Simulation summary

We ran r2SCAN on HSE06 geometries on Al on Sn's site next to In on Sn's site in rutile SnO2 in P42/mnm (charge -1, spin 1/2, about Cs symmetry, nucleus: Sn with 6 O at 2.01 to 2.18 Å, 2.18 Å from the atom with the most spin) (remark: the isotropic part lacks core polarization) and found that its isotropic ¹¹⁹Sn hyperfine coupling a is 138 MHz and its axial ¹¹⁹Sn hyperfine coupling b (A∥ = a + 2b) is 6.69 MHz.